According to HISS, a Ge vacancy near the interface of SiO2 on Si0.5Ge0.5(001) strained to Si (9.0 Å into the Si0.5Ge0.5 from interface 2, at a site bonded to 2 Ge + 2 Si) (remark: one site in one model; one charge is only metastable; a nearby site is lower; a lower state of another sort isn't counted; the defect moves or rebonds away from this site; not converged with the cell's size; the same calculation in HSE06 missed its lab check) has a transition level above valence band of Si0.5Ge0.5 (-2/-3) of 1.33 eV.
According to TASK, N on Si's site near the interface of pseudomorphic Si0.5Ge0.5 on Si(001) (3.1 Å into the Si from interface 1) (remark: one site in one model; the same calculation in HSE06 missed its lab check) has a transition level above valence band of Si0.5Ge0.5 (0/-1) of 0.29 eV.